Computed values

Crystal & Case & Theory & Remark & Result \\
\hline
glassy InGaZnO$_{4}$ & metal atom (of those within 4 Å) whose 1s level changes most at an O vacancy (charge +2) & r2SCAN & such values missed their lab check, which had only other elements; a learned potential made the glass; some sites include a lasting rearrangement of the glass & absolute value of C_Q(¹¹⁵In), averaged over 21 In-occupied sites 262 MHz; lower end of the range of ¹¹⁵In C_Q magnitudes at 21 indium sites 139 MHz; magnitude of the ¹¹⁵In NQCC C_Q, highest of 21 In-occupied sites 395 MHz; 1σ scatter of absolute ¹¹⁵In C_Q values over 21 sites occupied by In 84 MHz; absolute value of C_Q(¹¹⁵In), averaged over the 8 sites with 4-fold oxygen coordination 304 MHz; absolute value of C_Q(¹¹⁵In), averaged over the 13 sites with 5-fold oxygen coordination 237 MHz \\
reaction C2H6* → C2H5* + H* on Si-terminated ZrSi2(021) (axes c < a < b) & - & harmonic transition-state theory on rev-vdW-DF2 & this method missed its lab check on barriers; the barrier may be too low, as DFT didn't follow the whole path & log10 of the forward rate constant in s⁻¹ at 200 °C -0.6; log10 of the forward rate constant in s⁻¹ at 300 °C 1.4; log10 of the forward rate constant in s⁻¹ at 400 °C 2.8; base-10 logarithm of the per-site reverse rate constant in s⁻¹ at 300 °C and unit coverages -4.1; common logarithm of the reaction probability per molecule striking the surface from the gas at 300 °C -10.8 \\
N dangling bond (backed by two Si) with added H near the interface of SiO2 on Si3N4 & at a depth of 6.6 Å in amorphous Si$_{3}$N$_{4}$ from interface 2 & HSE06 & one site in one model; a lower structure may be missing; not checked against measurements & detachment energy of hydrogen as a free atom, with the charge state staying at +1 3.71 eV; detachment energy of hydrogen as a free atom, with the charge state staying at 0 4.74 eV; energy released on binding a free H atom, with the Fermi level at the valence-band maximum of amorphous Si$_{3}$N$_{4}$ 3.71 eV; H binding energy with E$_{F}$ at midgap of a-Si$_{3}$N$_{4}$ (free-atom reference, positive = bound) 3.98 eV; energy gain on capture of a free H atom (positive if bound), Fermi level at the a-Si$_{3}$N$_{4}$ conduction band minimum 1.76 eV \\
(0001)-oriented β-Si$_{3}$N$_{4}$ with 6.0 NH$_{2}$ and 6.0 NH surface species per nm² & band of the rock of CH3 bonded to N (mixed with the antisymmetric deformation of CH3 bonded to N; the highest in wavenumber of 4 such; one mode per cell) at the reacting site after the step N-H* + SiMe2(NMe2)2 → N-SiMe2(NMe2)* + HNMe2, A$_{cell}$ = 1.5 nm² & rev-vdW-DF2 & such values missed their lab check in r2SCAN+rVV10; the product may have lower forms & harmonic wavenumber 1253 cm⁻¹ \\